DFT results

## As3Ga5InSb3 [No. 8], shear strain of +4.5% between the [100] and [010] directions
DFT-PBEsol results
mean nearest-neighbor separation: 2.518 angstrom
shortest bond length from Ga to its first coordination sphere: 2.442 angstrom
first-shell Ga bond distance (max.): 2.680 angstrom

## fergusonite LaNbO4, +1% biaxial (010) strain at constant perpendicular cell length
DFT-PBEsol results
mean nearest-neighbor separation: 1.980 angstrom
shortest bond length from Nb to its first coordination sphere: 1.857 angstrom
first-shell Nb bond distance (max.): 1.928 angstrom

## Ca3Ag3P2Sb [P-6], on the lattice of Ca3Ag3P2As
DFT-PBE results
mean nearest-neighbor separation: 2.775 angstrom
average of the 9 shortest interatomic distances from the Sb site: 2.999 angstrom

## Se4SnTa, nanosheet
DFT-PBEsol results
mean nearest-neighbor separation: 2.608 angstrom
height difference Δz between the highest and lowest atoms: 3.126 angstrom
a-axis lattice constant: 3.607 angstrom
b lattice parameter: 6.722 angstrom
average of the 6 shortest interatomic distances from the Ta site: 2.590 angstrom

## HfSeTe, nanosheet, biaxial strain ε∥ = +1.2%
DFT-PBE results
mean nearest-neighbor separation: 2.759 angstrom
height difference Δz between the highest and lowest atoms: 3.298 angstrom
shortest bond length from Hf to its first coordination sphere: 2.685 angstrom
first-shell Hf bond distance (max.): 2.909 angstrom

## NiRh5 [No. 187]
DFT-PBEsol results
mean nearest-neighbor separation: 2.601 angstrom
a-axis lattice constant: 2.676 angstrom
c lattice constant: 12.70 angstrom
average of the 12 shortest interatomic distances from the Rh site: 2.657 angstrom

## Cl6FeNi2, nanosheet
DFT-PBEsol results
mean nearest-neighbor separation: 2.370 angstrom
height difference Δz between the highest and lowest atoms: 2.748 angstrom
a-axis lattice constant: 3.424 angstrom
b lattice parameter: 17.90 angstrom
average of the 6 shortest interatomic distances from the Fe site: 2.423 angstrom

## CN4Ti5 [No. 12], shear strain of +0.75% between the [001] and [010] directions
DFT-r2SCAN results
mean nearest-neighbor separation: 2.107 angstrom
shortest bond length from C to its first coordination sphere: 2.096 angstrom
first-shell C bond distance (max.): 2.119 angstrom

## CoMn2Ru [No. 47], fixed Mn2FeCo cell
DFT (LDA) results
mean nearest-neighbor separation: 2.371 angstrom
average of the 14 shortest interatomic distances from the Ru site: 2.539 angstrom

## NiPd4Pt3Si8 [No. 6], under uniaxial strain of +3% in the [100] direction, other dimensions fixed
DFT (LDA) results
mean nearest-neighbor separation: 2.404 angstrom
shortest bond length from Pt to its first coordination sphere: 2.380 angstrom
first-shell Pt bond distance (max.): 2.923 angstrom

## Zr3Ta3Mo2Si4 [Amm2], +3.6% shear strain between [100] and [001]
DFT-r2SCAN results
mean nearest-neighbor separation: 2.611 angstrom
shortest bond length from Ta to its first coordination sphere: 2.601 angstrom
first-shell Ta bond distance (max.): 3.357 angstrom

## BiLi2NbO6 [No. 148], +1% biaxial (0001) strain at constant perpendicular cell length
DFT-PBE results
mean nearest-neighbor separation: 2.011 angstrom
shortest bond length from Bi to its first coordination sphere: 2.147 angstrom
first-shell Bi bond distance (max.): 2.147 angstrom